Computed values

At the DFT-HSE06 level, a (1 1 0) slab of cubic MgScRhZn [F4̄3m] (4.5 Å thick film) (remark: doubtful: it includes the strain energy of another functional's geometry) shows a surface formation energy of 1.16 J/m^2.
According to DFT-PBEsol, H_O in anti-CdI2-type dititanium oxide (1 out of 9) has a density of states N(E) averaged over approximately E_F ± 0.4 eV of 0.521 states/eV per atom.
At the DFT-HSE06 level, a (1 1 0) slab of tetragonal ScPt₂In [P4/mmm] (12.1 Å thick film) (remark: doubtful) shows a density of states N(E) averaged over approximately E_F ± 0.2 eV of 0.340 states/eV per atom.
At the PET-OMAD-S (machine-learned potential) level, Hf2TaS4Se2 [C2/m] (remark: doubtful: it includes the strain energy of another functional's geometry) shows an E_form of -1.31 eV/atom.
At the vdW-DF2 level, a sheet of MnS2 [R-3m] (2 layers) shows a magnetization M of 0.98 μB per atom.
According to BEEF-vdW, hexagonal Sc₄SnN₂S [P6̄m2] has a density of states N(E) averaged over approximately E_F ± 0.4 eV of 0.359 states/eV per atom.
At the HISS level, neutral Vac_Ni (next to 5 Si and 3 V) in rhombohedral VNi₂Si₃ [R3m] (supercell of 24 atoms) shows a density of states N(E) averaged over approximately E_F ± 0.4 eV of 0.238 states/eV per atom.
According to DFT-r2SCAN, tetragonal W₃Cr₂ [P4/mmm] has a volume of 14.1 Å3/atom.